First-principles data

Crystal & Space group & Functional & Remark & Formation enthalpy [eV per atom] \\
\hline
Sc3TiAu4 & P4/mmm & AM05 & doubtful: it includes the strain energy of another functional's geometry & -0.66 \\
Cd₂SiGeP₄ & I4̄ & DFT-LDA & - & -0.16 \\
K₂Li₂PbO₄ & C2/m & GGA-PBEsol & - & -1.49 \\
Sc₂InGaN₄ & R3m & r²SCAN+rVV10 & - & -1.17 \\
K2CdTe2 & Ibam & GGA-PBEsol & - & -0.83 \\
MgCd₂SSe₂ & Immm & LAK & doubtful: it includes the strain energy of another functional's geometry & -0.91 \\
MgAgZn₂ & I4̄m2 & PET-OMat-S (machine-learned potential) & - & -0.11 \\
YZn5 & P6/mmm & MACE-MPA-0 (machine-learned potential) & - & -0.29 \\
TaNbNi₄Al₆ & I4/mmm & HSE & - & -0.62 \\
Ti2MoRu & Fm-3m & GGA-PBEsol & - & -0.39 \\
InGa₂P₂Sb & Cm & r²SCAN+rVV10+SOC & - & -0.25 \\
In₂SeBrCl₃ & Fmm2 & GGA-PBEsol & - & -0.56 \\
V₄Co₄SiGe₃ & P4̄3m & DFT-LDA & - & -0.54 \\
chalcopyrite BeCN₂ & - & GGA-PBEsol & - & -0.54 \\
CaPt₂GaGe & I4mm & DFT-LDA & - & -0.79 \\
YRh₂Ga₃ & P6/mmm & r²SCAN & - & -0.80 \\